{"compound": "Ba2V2O7", "space_group": "C2/m", "system": "(110) surface, 18.5 Å film", "method": "DFT (PBEsol)", "ionization potential [eV]": 5.7}
{"compound": "BiSn₂Ga₂", "space_group": "I4/mmm", "system": "(101) surface, 11.2 Å slab", "method": "DFT (PBEsol)", "surface energy [J/m²]": 0.5}
{"compound": "Ag₄LaBa₃", "space_group": "P4/mmm", "system": "(110) surface, 13.9 Å slab", "method": "hybrid DFT (HSE06)", "remark": "doubtful: it includes the strain energy of another functional's geometry", "surface energy [J/m²]": 0.5}
{"compound": "Ga₃Ru₂Ca", "space_group": "Cmcm", "system": "(110) surface, 18.1 Å slab", "method": "mTASK", "work function [eV]": 3.4}
{"compound": "VNbNa₂S₄", "space_group": "P6̄m2", "system": "neutral S vacancy (6-fold site), 32-atom supercell", "method": "N12-SX", "remark": "doubtful: a missing or small moment may come from starting with too little spin, or none", "computed widest gap near the Fermi level [eV]": 0.269, "computed gap between filled and empty levels [eV]": 0.269}
{"compound": "RuTa₂", "space_group": "P3̄m1", "system": "Ru-site Pt, 1 of 12 replaced", "method": "DFT (r2SCAN)", "density of states within about 0.4 eV of the Fermi level [states/eV per atom]": 0.524}
{"compound": "WVSi₄", "space_group": "P4/mmm", "system": "(101) surface, 8.8 Å slab", "method": "DFT (r2SCAN)", "surface energy [J/m²]": 2.4}
{"compound": "Mg3In2Sn3", "space_group": "P-1", "system": "Bi substituting for Sn (next to 4 In, 6 Mg and 2 Sn), 1 in 12", "method": "AM05", "remark": "doubtful: it includes the strain energy of another functional's geometry", "substitution energy [eV]": 0.1}
{"compound": "V₃WSeTe₇", "space_group": "Cm", "system": "neutral Te vacancy (site 5 of 7), 36-atom supercell", "method": "PBEsol+DMFT", "largest lasting moment of a d shell in the paramagnet [μB]": 1.354, "largest instantaneous moment of a d shell [μB]": 2.233}
{"compound": "Hf3NbN4", "space_group": "R-3m", "system": "(11-20) surface, 6.3 Å film", "method": "DFT (r2SCAN)", "density of states within about 0.2 eV of the Fermi level [states/eV per atom]": 0.459}
{"compound": "Ag2Zn2InGaS6", "space_group": "P1", "method": "HSEsol", "median energy of the optical transitions [eV]": 6.807}
{"compound": "Y8ZnTe4Se3", "space_group": "R-3m", "system": "neutral Te vacancy (site 1 of 2), 32-atom cell, from the pure elements", "method": "DFT (r2SCAN)", "defect formation energy [eV]": 4.3}
{"compound": "cadmium oxalate (CdC₂O₄)", "space_group": "P2₁/c", "system": "C-site B, 1 of 8 replaced", "method": "DFT (r2SCAN)", "substitution energy [eV]": -0.6}
{"compound": "PdCo₃", "space_group": "P6₃/mmc", "system": "(101̄0) surface, 8.9 Å slab", "method": "DFT (r2SCAN)", "work function [eV]": 4.7}
{"compound": "CuRhSe₄", "space_group": "P2/m", "system": "(100) surface, 14.4 Å slab", "method": "hybrid DFT (HSE06)", "work function [eV]": 6.2}
{"compound": "SnAuPd₄", "space_group": "C2/m", "system": "(110) surface, 7.1 Å slab", "method": "hybrid DFT (HSE06)", "work function [eV]": 4.8}